Calculated properties

crystal	case	functional	remark	result
a-InGaZnO (In:Ga:Zn = 3:1:2)	In atom (bonded to 6 O at 2.12 to 2.35 Å), pristine, quenched model 3	DFT (r2SCAN)	such values missed their lab check, which had only other elements; a learned potential made the glass	quadrupole coupling C_Q of ¹¹⁵In -150 MHz; field-gradient asymmetry η 0.45
amorphous InGaZnO4	In atom (bonded to 6 O; 2.56 Å from the defect) at interstitial H (charge +1; as a hydroxyl; nearest metals Zn at 2.5 Å, In at 2.6 Å, Ga at 3.0 Å, In at 3.0 Å and In at 3.2 Å)	HSE06 on r²SCAN geometries	such values missed their lab check, which had only other elements; a learned potential made the glass; includes a lasting rearrangement of the glass	quadrupole coupling C_Q of ¹¹⁵In 142 MHz
amorphous InGaO_x (In/Ga = 1/1)	In atom (bonded to 5 O at 2.07 to 2.32 Å), pristine, quenched model 1	LAK on r²SCAN geometries	such values missed their lab check, which had only other elements; a learned potential made the glass	quadrupole coupling C_Q of ¹¹⁵In 352 MHz
a-InGaZnO (In:Ga:Zn = 1:3:2)	In atom (bonded to 4 O; to 6 O without the defect; 3.24 Å from the defect) at interstitial H (charge -1; as a hydroxyl; nearest metals Zn at 2.3 Å, Ga at 2.4 Å, Ga at 2.4 Å, In at 2.8 Å and In at 3.2 Å)	HSE06 on r²SCAN geometries	such values missed their lab check, which had only other elements; a learned potential made the glass; metals trap two of the electrons, and in HSE06 such forms are almost never as stable as charge +1; includes a lasting rearrangement of the glass	quadrupole coupling C_Q of ¹¹⁵In -385 MHz
amorphous In-Ga-Zn oxide (In:Ga:Zn = 4:2:3)	In atom (bonded to 6 O; 3.80 Å from the defect) at interstitial H (charge -1; as H on metal; nearest metals Zn at 1.7 Å, Zn at 1.8 Å, In at 2.4 Å, In at 3.2 Å and Ga at 3.2 Å)	LAK on r²SCAN geometries	such values missed their lab check, which had only other elements; a learned potential made the glass; usually not the lowest form at this charge; includes a lasting rearrangement of the glass	quadrupole coupling C_Q of ¹¹⁵In 127 MHz
a-InGaZnO (In:Ga:Zn = 2:1:2)	In atom (bonded to 4 O; 3.49 Å from the defect) at an O vacancy (charge 0; the missing O was bonded to 1 In, 1 Ga and 1 Zn; nearest metals Ga at 1.6 Å, Zn at 1.6 Å, In at 2.0 Å, In at 3.5 Å and Ga at 3.6 Å)	HSE06 on r²SCAN geometries	such values missed their lab check, which had only other elements; a learned potential made the glass	quadrupole coupling C_Q of ¹¹⁵In 340 MHz
amorphous In2O3	In atom (bonded to 5 O at 2.02 to 2.27 Å), pristine, quenched model 2	r²SCAN with semicore states	such values missed their lab check, which had only other elements; a learned potential made the glass	quadrupole coupling C_Q of ¹¹⁵In 157 MHz
a-InGaZnO (In:Ga:Zn = 3:1:1)	In atom (bonded to 7 O; 3.96 Å from the defect) at an O vacancy holding two H (charge 0; as two H on metals; the missing O was bonded to 2 In and 2 Zn; nearest metals Zn at 1.9 Å, In at 2.2 Å, Zn at 2.5 Å, In at 2.5 Å and Zn at 3.0 Å)	DFT (r2SCAN)	such values missed their lab check, which had only other elements; a learned potential made the glass; the sign means little, as η is near 1	quadrupole coupling C_Q of ¹¹⁵In 146 MHz; field-gradient asymmetry η 0.95
amorphous InZnO_x (In/Zn = 1/3)	In atom (with a share of the trapped electrons; neighbours O at 2.12, 2.24, 2.31, 2.33 and 2.33 Å; nearest metal Zn at 2.84 Å; 2.01 Å from the defect) at an O vacancy (charge 0; the missing O was bonded to 3 In and 1 Zn; nearest metals In at 2.0 Å, In at 2.0 Å, In at 2.7 Å, Zn at 2.7 Å and Zn at 2.9 Å)	DFT (r2SCAN)	such values missed their lab check, which had only other elements; a learned potential made the glass; it may ionize in a larger cell	quadrupole coupling C_Q of ¹¹⁵In -166 MHz; field-gradient asymmetry η 0.55
amorphous In-Ga-Zn oxide (In:Ga:Zn = 5:1:6)	In atom (bonded to 5 O; to 6 O without the defect; 3.35 Å from the defect) at an O vacancy (charge +2; the missing O was bonded to 2 In and 1 Ga; nearest metals In at 2.2 Å, Ga at 2.5 Å, Zn at 3.2 Å, Zn at 3.3 Å and In at 3.3 Å)	DFT (r2SCAN)	such values missed their lab check, which had only other elements; a learned potential made the glass; includes a lasting rearrangement of the glass	quadrupole coupling C_Q of ¹¹⁵In -267 MHz; field-gradient asymmetry η 0.59
a-InGaZnO (In:Ga:Zn = 4:1:1)	In atom (bonded to 6 O; 2.42 Å from the defect) at an O vacancy holding one H (charge -1; as H on metal; the missing O was bonded to 1 In and 2 Ga; nearest metals Zn at 1.7 Å, In at 1.8 Å, In at 2.3 Å, In at 2.4 Å and Ga at 3.5 Å)	DFT (r2SCAN)	such values missed their lab check, which had only other elements; a learned potential made the glass; metals trap two of the electrons, and in HSE06 such forms are almost never as stable as charge +1	quadrupole coupling C_Q of ¹¹⁵In 122 MHz; field-gradient asymmetry η 0.56
amorphous InZnO_x (In/Zn = 2/1)	In atom (bonded to 6 O; 3.68 Å from the defect) at an O vacancy holding one H (charge -1; as H on metal; the missing O was bonded to 3 In and 1 Zn; nearest metals Zn at 1.8 Å, In at 1.8 Å, In at 2.2 Å, Zn at 2.9 Å and In at 3.2 Å)	HSE06 on r²SCAN geometries	such values missed their lab check, which had only other elements; a learned potential made the glass; it may ionize in a larger cell; metals trap two of the electrons, and in HSE06 such forms are almost never as stable as charge +1	quadrupole coupling C_Q of ¹¹⁵In 224 MHz
a-InGaZnO (In:Ga:Zn = 2:1:1)	In atom (bonded to 6 O; 3.55 Å from the defect) at an O vacancy (charge +2; the missing O was bonded to 1 In and 2 Ga; nearest metals Ga at 2.3 Å, In at 2.5 Å, Ga at 2.6 Å, In at 3.1 Å and In at 3.6 Å)	LAK on r²SCAN geometries	such values missed their lab check, which had only other elements; a learned potential made the glass	quadrupole coupling C_Q of ¹¹⁵In -225 MHz
a-InGaZnO (In:Ga:Zn = 5:1:3)	In atom (bonded to 6 O; 3.89 Å from the defect) at an O vacancy (charge +2; the missing O was bonded to 1 In, 1 Ga and 2 Zn; nearest metals Zn at 2.0 Å, Zn at 2.3 Å, In at 2.6 Å, Ga at 2.9 Å and Ga at 3.2 Å)	HSE06 on r²SCAN geometries	such values missed their lab check, which had only other elements; a learned potential made the glass; includes a lasting rearrangement of the glass	quadrupole coupling C_Q of ¹¹⁵In -150 MHz
amorphous InZnO_x (In/Zn = 1/2)	In atom (bonded to 6 O; 2.25 Å from the defect) at an O vacancy holding two H (charge 0; as two H on metals; the missing O was bonded to 4 In; nearest metals In at 2.3 Å, In at 2.6 Å, In at 2.6 Å, In at 2.8 Å and Zn at 3.0 Å)	LAK on r²SCAN geometries	such values missed their lab check, which had only other elements; a learned potential made the glass	quadrupole coupling C_Q of ¹¹⁵In -130 MHz
amorphous InZnO_x (In/Zn = 1/1)	In atom (neighbours O at 2.10, 2.21, 2.28, 2.37 and 2.45 Å; H at 1.84 Å; nearest metal In at 3.12 Å; 1.84 Å from the defect) at interstitial H (charge -1; as H on metal; nearest metals In at 1.8 Å, Zn at 1.9 Å, In at 2.5 Å, In at 2.8 Å and Zn at 2.8 Å)	LAK on r²SCAN geometries	such values missed their lab check, which had only other elements; a learned potential made the glass; usually not the lowest form at this charge; the sign means little, as η is near 1	quadrupole coupling C_Q of ¹¹⁵In -326 MHz; field-gradient asymmetry η 0.96
amorphous InGaO_x (In/Ga = 3/1)	In atom (bonded to 5 O at 2.09 to 2.23 Å), pristine, quenched model 3	HSE06 on r²SCAN geometries	such values missed their lab check, which had only other elements; a learned potential made the glass	quadrupole coupling C_Q of ¹¹⁵In -126 MHz
a-InGaZnO (In:Ga:Zn = 2:2:1)	In atom (bonded to 6 O; 3.72 Å from the defect) at interstitial H (charge -1; as H on metal; nearest metals Ga at 1.8 Å, In at 1.9 Å, Ga at 2.8 Å, In at 3.1 Å and In at 3.3 Å)	DFT (r2SCAN)	such values missed their lab check, which had only other elements; a learned potential made the glass; usually not the lowest form at this charge	quadrupole coupling C_Q of ¹¹⁵In -184 MHz; field-gradient asymmetry η 0.78
a-InGaZnO (In:Ga:Zn = 1:2:1)	In atom (with a share of the trapped electrons; neighbours O at 2.16, 2.34, 2.40 and 2.64 Å; nearest metal Ga at 2.94 Å; 2.52 Å from the defect) at an O vacancy holding one H (charge -1; as H on metal; the missing O was bonded to 1 In and 2 Ga; nearest metals Ga at 1.9 Å, In at 2.5 Å, Ga at 2.7 Å, In at 3.0 Å and In at 3.6 Å)	DFT (r2SCAN)	such values missed their lab check, which had only other elements; a learned potential made the glass; metals trap two of the electrons, and in HSE06 such forms are almost never as stable as charge +1; includes a lasting rearrangement of the glass	quadrupole coupling C_Q of ¹¹⁵In -386 MHz; field-gradient asymmetry η 0.54
a-InGaZnO (In:Ga:Zn = 1:1:2)	In atom (bonded to 5 O; to 6 O without the defect; 2.53 Å from the defect) at an O vacancy holding one H (charge -1; as H on metal; the missing O was bonded to 1 In, 1 Ga and 2 Zn; nearest metals Zn at 1.9 Å, Zn at 1.9 Å, In at 2.5 Å, Ga at 2.9 Å and In at 3.4 Å)	LAK on r²SCAN geometries	such values missed their lab check, which had only other elements; a learned potential made the glass; it may ionize in a larger cell; metals trap two of the electrons, and in HSE06 such forms are almost never as stable as charge +1; includes a lasting rearrangement of the glass	quadrupole coupling C_Q of ¹¹⁵In -342 MHz
amorphous In-Ga-Zn oxide (In:Ga:Zn = 10:1:1)	In atom (bonded to 6 O; to 4 O without the defect; 3.44 Å from the defect) at an O vacancy (charge +2; the missing O was bonded to 3 In; nearest metals In at 1.7 Å, In at 2.3 Å, In at 2.4 Å, In at 3.1 Å and In at 3.3 Å)	LAK on r²SCAN geometries	such values missed their lab check, which had only other elements; a learned potential made the glass; includes a lasting rearrangement of the glass	quadrupole coupling C_Q of ¹¹⁵In -262 MHz
amorphous InGaO_x (In/Ga = 1/5)	In atom (with a share of the trapped electrons; neighbours O at 2.17, 2.18, 2.24, 2.34 and 2.48 Å; nearest metal In at 2.77 Å; 2.74 Å from the defect) at interstitial H (charge -1; as a hydroxyl; nearest metals Ga at 2.4 Å, Ga at 2.7 Å, In at 2.7 Å, Ga at 2.9 Å and Ga at 3.6 Å)	HSE06 on r²SCAN geometries	such values missed their lab check, which had only other elements; a learned potential made the glass; metals trap two of the electrons, and in HSE06 such forms are almost never as stable as charge +1; includes a lasting rearrangement of the glass	quadrupole coupling C_Q of ¹¹⁵In -319 MHz; field-gradient asymmetry η 0.46
a-InGaZnO (In:Ga:Zn = 2:3:1)	In atom (bonded to 4 O; 3.73 Å from the defect) at interstitial H (charge +1; as a hydroxyl; nearest metals Ga at 2.4 Å, In at 2.6 Å, In at 2.9 Å, Zn at 3.0 Å and Ga at 3.1 Å)	LAK on r²SCAN geometries	such values missed their lab check, which had only other elements; a learned potential made the glass; includes a lasting rearrangement of the glass	quadrupole coupling C_Q of ¹¹⁵In -174 MHz
a-InGaZnO (In:Ga:Zn = 3:2:1)	In atom (bonded to 6 O at 2.04 to 2.49 Å), pristine, quenched model 1	r²SCAN with semicore states	such values missed their lab check, which had only other elements; a learned potential made the glass	quadrupole coupling C_Q of ¹¹⁵In -375 MHz
amorphous InGaO_x (In/Ga = 2/1)	In atom (with a share of the trapped electrons; neighbours O at 2.09, 2.14, 2.17 and 2.37 Å; nearest metal Ga at 2.91 Å; 1.74 Å from the defect) at an O vacancy (charge 0; the missing O was bonded to 1 In and 2 Ga; nearest metals In at 1.7 Å, Ga at 1.8 Å, Ga at 2.5 Å, Ga at 3.3 Å and In at 3.4 Å)	HSE06 on r²SCAN geometries	such values missed their lab check, which had only other elements; a learned potential made the glass; includes a lasting rearrangement of the glass	quadrupole coupling C_Q of ¹¹⁵In 424 MHz; field-gradient asymmetry η 0.08